Compound & Case & Method & Remark & Result \\
\hline
the C54 TiSi2(001) / about 5 Å of melt-quenched TiN / C54 TiSi2(001) junction & the lowest in energy of 3 small samples, listed from the bottom up, close-packed rows parallel, with a the shortest axis and c the longest & r2SCAN meta-GGA & a learned potential made the glass; the film has reacted with the leads & average Bader charge of Ti atoms in the interlayer 1.61 e; average Bader charge of N atoms in the interlayer -1.73 e \\
fcc Rh(111) / ≈5 Å melt-quenched a-TiN / fcc Rh(111) & most stable of 3 small sampled cells, bottom-to-top order, close-packed rows aligned, the two electrodes aligned & r2SCAN meta-GGA & a learned potential made the glass; the film has reacted with the leads & average Bader charge of Ti atoms in the interlayer 1.80 e; average Bader charge of N atoms in the interlayer -1.54 e \\
fcc Cu(111) / ≈5 Å melt-quenched a-TiN / fcc Cu(111) & most stable of 3 small sampled cells, bottom-to-top order, close-packed rows aligned, the two electrodes aligned & r2SCAN meta-GGA & a learned potential made the glass; the film has reacted with the leads & average Bader charge of Ti atoms in the interlayer 1.74 e; average Bader charge of N atoms in the interlayer -1.63 e \\
the hcp Ru(0001) / about 10 Å of melt-quenched Ti3SiN4 / hcp Ru(0001) junction & the lowest in energy of 3 small samples, listed from the bottom up, close-packed rows parallel & r2SCAN meta-GGA & a learned potential made the glass & average Bader charge of Ti atoms in the interlayer 1.83 e; average Bader charge of N atoms in the interlayer -1.79 e; average Bader charge of Si atoms in the interlayer 2.22 e \\